Simulation summary

Crystal, Case, Theory, Remark, Mean length of the stretching bonds [Å]
bare ZnO(10-10) in the wurtzite structure, "band of the antisymmetric Zn-O stretch of O bonded to Mo and three Zn (the lower in wavenumber of 2 such; one mode per cell) at the reacting site after the step MoO2Cl2 → MoO2Cl* + Cl*, cell covering 1.3 square nanometres", rev-vdW-DF2, the product may have lower forms, 2.088